crystal & method & result \\
\hline
elementary step Ta(NH2)Br* → Ta(NH2)* + Br* on the N-terminated (10-11) surface of ε-phase TaN & harmonic transition-state theory on RPBE//rev-vdW-DF2 & log10 of the forward rate constant in s⁻¹ (200 °C) 6.3; log10 of the forward rate constant in s⁻¹ (300 °C) 7.5; log10 of the forward rate constant in s⁻¹ (400 °C) 8.4; log10 of the backward rate constant in s⁻¹ (300 °C, per site at unit coverages) 10.9 \\
W_Mo defect 2.4 Å beneath the Si-terminated hexagonal MoSi2(10-11) surface & rev-vdW-DF2 & height of W above the clean surface's top atoms -2.37 Å; displacement of W from the lattice site 0.00 Å; distance from W to the nearest Si 2.51 Å; Bader charge of W 0.11 e; largest displacement of a host atom 0.02 Å \\